monoclinic CuCoS<sub>2</sub> (space group No. 11) was studied in r2SCANh, where its calculated energy gap equals 1.21 eV.